DFT results

Compound, Symmetry, Case, Method, Remark, Highest Γ-point phonon frequency [cm^-1], experiment
MoCrO6, "P4mm, no. 99", -, DFT-PBEsol, without LO-TO splitting, 1048, -
LiSi, "Fd-3m, no. 227", -, DFT-PBEsol, without LO-TO splitting, 352, -
SnSeTe, -, two-dimensional structure, DFT-PBEsol, without LO-TO splitting, 217, -
B2 TiNi, Pm-3m, -, DFT-PBEsol, without LO-TO splitting, 213, -
MoW2Se9, "Cmmm, no. 65", -, WC, without LO-TO splitting, 267, -
AlGaSe3, "C2/m, no. 12", -, PET-OMat-S (machine-learned potential), without LO-TO splitting, 314, -
zincblende CdSe, "F-43m, no. 216", at 8 GPa, DFT-PBEsol, without LO-TO splitting, 204, "CdSe (zincblende, F-43m) at ambient pressure: zone-centre TO phonon 169 cm⁻¹ (300 K)"
Bi3Y4Sb, "Pm-3m, no. 221", -, DFT-r2SCAN, without LO-TO splitting, 151, -